Simulation summary

| crystal | case | method | remark | result |
|---|---|---|---|---|
| amorphous sp²-bonded BN | one Ar atom, at one cell's bottleneck, in a ring of 9 B and 9 N atoms, centred 2.13 Å from the nearest atom of the undisturbed glass, closest contact Ar to N 2.53 Å | r2SCAN on r2SCAN+rVV10 geometries | not checked against measurements; the glass is a bond-switching model; bonds of the glass change | E_TS − E_gas for permeation (TS: highest point of the easiest path through the glass, gas: free-gas reference state) 1.80 eV |
| TiO₂(001) (anatase, hydroxylated, terminal OH at 4.7 nm⁻²) | N atom (in C4H12N2Ti; bonded to 2 C and Ti) of the adsorbed product of the step O-H* + O-Ti(NMe2)3* → (O)2Ti(NMe2)2* + HNMe2 (earlier: Ti(NMe2)4 binds at O-H and loses NMe2 as HNMe2), θ = 0.78 nm⁻² | r2SCAN ΔSCF on r2SCAN+rVV10 geometries | its lab check passed, but had no case like this; the real surface's full reconstruction is left out; the product may have lower forms | N 1s core-level binding energy (CLBE, from the surface's pre-adsorption vacuum level, aligned to one measured peak) 403.19 eV |
| the gas-phase dissociative ionization e⁻ + SnH(OH)2 → SnH(OH) + OH⁺ + 2 e⁻ | - | ωB97M-V//ωB97X-D3(BJ) | not checked against measurements | thermochemical onset at 0 K 15.34 eV |
| amorphous oxide with a metal composition of In:Ga:Zn = 1:3:2 | Ga atom (bonded to 4 O at 1.80 to 1.86 Å) (the lower in coupling of 2 such), quenched structure 4, no defects | r2SCAN with semicore states | such values missed their lab check; a learned potential made the glass | nuclear quadrupole coupling constant C_Q of ⁷¹Ga -14.4 MHz |
| Cl on the Si site at the Σ11 (113)[11̄0] symmetric tilt grain boundary of fluorite-structured CoSi₂ | segregant areal density 2.13 nm^-2 | LAK + Landauer transport | the same calculation in r2SCAN missed its lab check on pure metals' clean boundaries; may not be converged | excess specific resistance relative to the clean boundary 0.2 fΩ m²; specific resistance 2.26 fΩ m²; mean probability of electron backscattering at the interface 64.3 %; areal Landauer conductance 0.2844 ×10¹⁵ S/m² |
| amorphous indium-gallium oxide (2:1 In:Ga) | In atom (bonded to 4 O; 3.78 Å from the defect) at interstitial H (charge -1; as H on metal; nearest metals Ga at 1.8 Å, In at 1.8 Å, In at 2.9 Å, Ga at 3.0 Å and Ga at 3.3 Å) | r2SCAN meta-GGA | such values missed their lab check, which had only other elements; a learned potential made the glass; usually not the lowest form at this charge | ¹¹⁵In nuclear quadrupole coupling constant (C_Q) -329 MHz; asymmetry η_Q of the quadrupole coupling tensor 0.57 |
| HfO₂:Ce in the polar orthorhombic phase at 12.5% cation substitution, the dopants filling adjacent (100) cation planes in turn | Hf₂₈Ce₄O₆₄ cell, zero applied stress, homogeneous P reversal with polar → spacer and spacer → polar layer transformation | DFT-LDA | not checked against measurements; the band's highest image may be no saddle; another path to the same state is lower | barrier height for polarization switching 130.9 meV per formula unit |
| interstitial H in amorphous In-Ga oxide (In:Ga = 1:5) | 180-atom sample no. 6 | r2SCAN meta-GGA | a learned potential made the glass; the activation energy is too high, to judge by measurements | minimax barrier for long-range diffusion starting at the lowest-energy site, charge state +1 1.63 eV |